* Au4Ga3Sb3 [P3m1]: AM05 volume 21.9 Å3/atom